Formula; Symmetry; Case; Functional; Remark; Result
Ga2TeS2; I41md; Te on S's site, in the growth that favours it most; r2SCAN+rVV10 with HSE06 band edges; -; energy of defect formation with the Fermi level at the gap centre 0.26 eV
LaPd2Ge2 (001); I4/mmm; terminated by a half-occupied layer of La over Ge; r2SCAN meta-GGA; -; work function Φ 2.48 eV
Sc2ZrN2; Immm; V_N⁰ defect, N-rich; r2SCAN meta-GGA; -; "unrelaxed defect formation energy 4.90 eV; Δμ_tot 0.0 Bohr magnetons"
tetragonal BaTiO3; -; As_O defect, site 1b at 0.5 0.5 0.04; HSE06 hybrid DFT; "further charges may be stable; By its imaginary polar vibration the perfect crystal would distort at 0 K, and these numbers are for the undistorted form"; "transition level ε(+1/+3) measured from the VBM 2.41 eV; transition level ε(+1/+3) measured down from the CBM 0.94 eV; transition level ε(−1/+1) measured from the VBM 2.43 eV; transition level ε(−1/+1) measured down from the CBM 0.92 eV"